r2SCAN run on zinc-blende BN, H interstitial defect, charge -1 (remark: such values missed their lab check, which had only other elements) finished: ΔE_B(B 1s) w.r.t. perfect bulk (initial-state approx., 1 atom, 1.2 Å from defect center) = -1.34 eV, initial-state chemical shift of the B 1s binding energy with respect to the defect-free host, averaged over 3 atoms located 1.6 Å from the center of the defect = -0.41 eV, initial-state chemical shift of the B 1s binding energy with respect to the defect-free host, averaged over 5 atoms located 3.0 Å from the center of the defect = -0.67 eV, initial-state chemical shift of the B 1s binding energy with respect to the defect-free host, averaged over 3 atoms located 3.9 Å from the center of the defect = -0.85 eV